Computed values

the (11-20) wurtzite Si0.5Ge0.5 surface (P63mc) (11.9 Å film, hydrogen-capped) was studied in HSE06@PBE, where its conduction band minimum below the vacuum level equals 3.02 eV.